Calculated properties

At the PBEsol+DMFT level, orthorhombic HfN3VW in Imm2, No. 44 shows a long-time d-shell moment in the paramagnet (maximum over sites) of 0.446 μ_B, a largest instantaneous d-electron local moment of 1.832 μ_B and an effective mass enhancement of 1.398.

At the PBEsol+DMFT level, tetragonal Co2FePd in P4mm, No. 99 shows a long-time d-shell moment in the paramagnet (maximum over sites) of 2.403 μ_B and a largest instantaneous d-electron local moment of 2.701 μ_B.

At the PBEsol+DMFT level, B1 chromium monocarbide shows a long-time d-shell moment in the paramagnet (maximum over sites) of 0.700 μ_B, a largest instantaneous d-electron local moment of 2.021 μ_B and an effective mass enhancement of 1.723.

According to PBEsol+DMFT, orthorhombic CN2V3 in Amm2, No. 38 has a long-time d-shell moment in the paramagnet (maximum over sites) of 0.101 μ_B, a largest instantaneous d-electron local moment of 1.691 μ_B and an effective mass enhancement of 1.207.